amorphous Si42La36Al22 oxynitride with 20% N by HSE06 (remark: a learned potential made the glass) => calculated bandgap energy with band tails included 4.58 eV
amorphous Si0.35Mg0.29Ta0.24Al0.12O1.77 by HSE06 (remark: a learned potential made the glass) => calculated bandgap energy with band tails included 5.28 eV